According to HSE06 on r²SCAN geometries, an O atom (bonded to 3 In and 1 Zn; 3.47 Å from the defect) at an O vacancy holding one H (charge -1; as H on metal; the missing O was bonded to 2 In and 2 Zn; nearest metals Zn at 1.8 Å, In at 2.1 Å, Zn at 2.1 Å, In at 2.4 Å and Ga at 3.3 Å) in a-InGaZnO4 obtained at a quenching rate of 270 K ps⁻¹ (remark: such values missed their lab check; a learned potential made the glass; it may ionize in a larger cell; metals trap two of the electrons, and in HSE06 such forms are almost never as stable as charge +1) has a nuclear quadrupole coupling constant C_Q of ¹⁷O of 3.91 MHz.